| Formula | Space group | Functional | Remark | ΔHf [eV/atom] |
|---|---|---|---|---|
| Ba₂CoCrO₅ | Ima2 | PBE+U | - | -2.36 |
| BaZrSe₃ | I4/mcm | MS-PBEl | doubtful: it includes the strain energy of another functional's geometry | -1.68 |
| TaSiP | P4/nmm | HSE | - | -0.71 |
| Cu₂HgGeS₄ | Ama2 | MACE-MPA-0 (machine-learned potential) | - | -0.20 |
| HgSnSeTe | P4/mmm | RPA@r2SCAN | - | -0.20 |
| RuInF₆ | R3̄m | HSE | not the ground state; doubtful: it includes the strain energy of another functional's geometry | -1.89 |
| YSc₂S₃ | P3̄m1 | MACE-MPA-0 (machine-learned potential) | - | -1.91 |
| ordered Hf₀.₅Ti₀.₅Te₂ | P2/m | DFT-LDA | doubtful: it includes the strain energy of another functional's geometry | -0.74 |